Calculated properties

Task: estimate the MACE-MPA-0 (machine-learned potential) result for a Te atom occupying a Sb lattice site in Al6PAs4Sb in Pm (substituted fraction x = 1/4).
Answer: substitution energy -0.56 eV

Q: What does HSE06 give for a Se atom occupying a Ge lattice site in scheelite ZrGeO4 (substituted fraction x = 1/4) (remark: doubtful: it includes the strain energy of another functional's geometry)?
A: The substitution energy is 5.06 eV.